We ran GLLB-SC on ilmenite nickel titanate (R-3, #148) (geometry: r2SCAN+U) and found that its calculated direct band gap is 3.26 eV.

When hexagonal close-packed thulium is calculated with AM05, the vL is 3.07 km s⁻¹, the shear wave velocity is 1.84 km s⁻¹ and the Debye temp. is 197 K. Experiment gives it a longitudinal speed of sound of 3.009 km/s (293 K), a transverse speed of sound of 1.77 km/s and a Debye temperature of 200 K.